We ran r²SCAN+rVV10 on monoclinic BaBr2F (C2/c) and found that its density is 4.73 g/cm³, its energy above competing phases is 34 meV/atom and its cohesive energy is 4.09 eV/atom. We ran PBE on trigonal Lu4NH4 (P-3m1) and found that its density is 10.00 g/cm³, its energy above competing phases is 33 meV/atom, its cohesive energy is 4.25 eV/atom and its states at Fermi level is 0.18 per eV per atom.